crystal & case & theory & remark & binding energy of the B 1s photoemission line (zero at the Fermi level, calibrated using one measured line) [eV] \\
\hline
pristine TiN (100) facet & B atom (in BH2; bonded to 2 H, and to N and Ti of the surface) of the adsorbed product of the step BH3 → BH2* + H*, surface concentration Γ = 0.86 nm⁻² & r2SCAN ΔSCF on r2SCAN+rVV10 geometries & its lab check passed, but had no case like this; the product may have lower forms & 188.90 \\